Calculated properties

formula	space group	method	theoretical band gap [eV]
SnCa8GeP2	I4/mmm	HSEsol	0.00